DFT results

Formula & System & Method & Remark & Result \\
\hline
bare non-crystalline HfO2 & reacted EtSH (split into C2H5S (on Hf) and H (on O)), at a coverage of 0.84/nm² & r2SCAN on r2SCAN+rVV10 geometries & one small patch, and a learned potential made the glass; other products may be lower & adsorption-induced vacuum level shift ΔE_vac (relative to the surface without adsorbate) -0.10 eV \\
Ru at the Σ9 (114)[1-10] symmetric tilt grain boundary in bcc W & substituting for W, 1.17 solute atoms per nm² & PBEsol + Landauer transport & the same calculation in r2SCAN missed its lab check on pure metals' clean boundaries; may not be converged & Δγ_GB (specific resistance change from the clean GB) 0.050 fΩ m²; resistance-area product 1.27 fΩ m²; R̄ 54.8 %; Landauer–Büttiker conductance per unit area 0.4308 ×10¹⁵ S/m² \\
product complex of the gas-phase abstraction TaH3Cp2 + Br → TaH2Cp2 + HBr & doublet spin state & r2SCAN-D4//ωB97X-D3(BJ) & not checked against measurements; strong spin-orbit coupling is left out & ΔH(298 K) relative to separated reactants -146.5 kJ/mol \\
a-In–Ga–Zn–O with cation ratio In:Ga:Zn = 1:3:6 & Ga atom (neighbours O at 1.85, 1.85 and 1.88 Å; nearest metal Zn at 2.69 Å; 1.83 Å from the defect) with the most spin in its sphere at an O vacancy holding one H (charge 0; as H on metal; the missing O was bonded to 1 Ga and 3 Zn; nearest metals Zn at 1.6 Å, Ga at 1.8 Å, Zn at 2.2 Å, Zn at 2.7 Å and Zn at 3.5 Å) & HSE06 on r2SCAN geometries & a learned potential made the glass; this form is never the stable one in HSE06 & s-like net spin within the atom's PAW radius 0.081 electrons; n_p↑ − n_p↓ within the atomic PAW sphere 0.100 electrons; d-projected spin population within the atomic PAW sphere 0.015 electrons \\
pristine Ir(111) slab & band of the symmetric Ir-O stretch of O bonded to three Ir (one mode per cell) at the reacting site after the step RuO4 → RuO3* + O*, supercell cross-section 1.0 nm² & DFT (PBEsol) & such values missed their lab check in r2SCAN+rVV10; the product may have lower forms & band position (harmonic approximation) 533 cm-1 \\
substitutional Ce_Hf defect at the (100) 180° domain wall of Pca2_1 HfO2 & opposite tetragonal pattern on the two sides of the wall, polar layers matched, in the 0 charge state, at (0, 0, 0) of the non-polar parent cell, 51 Å² wall area per defect & LDA on r2SCAN+rVV10 geometries & not checked against measurements & binding energy between defect and domain wall, E_b > 0 for attraction 0.256 eV; abs(E_domain 1 − E_domain 2) of the defect 0.002 eV \\
4H-SiC & Ir at the Si position, 4H polytype, charge -1, spin 1, on the hexagonal site of Si, about Cs symmetry, nucleus: Si with 4 C at 1.85 to 1.90 Å, 3.11 Å from the atom with the most spin, mean of 2 alike & HSE06 hybrid DFT & the ground state is unsure & N↑ − N↓ in the atom's Voronoi cell 0.041 electrons; spin-up minus spin-down s occupation in the atom's PAW sphere 0.003 electrons; N_p↑ − N_p↓ in the atom's PAW sphere 0.003 electrons; d-orbital spin population in the atom's PAW sphere 0.009 electrons \\
a-In–Ga–Zn–O with cation ratio In:Ga:Zn = 5:1:6 & Zn atom (bonded to 5 O; 3.63 Å from the defect) at an O vacancy holding one H (charge -1; as H on metal; the missing O was bonded to 1 In, 1 Ga and 2 Zn; nearest metals Ga at 1.5 Å, Zn at 1.9 Å, In at 2.0 Å, Zn at 2.7 Å and Zn at 2.8 Å) & HSE06 on r2SCAN geometries & such values missed their lab check; a learned potential made the glass; it may ionize in a larger cell; metals trap two of the electrons, and in HSE06 such forms are almost never as stable as charge +1; the sign means little, as η is near 1 & ⁶⁷Zn C_Q 8.4 MHz \\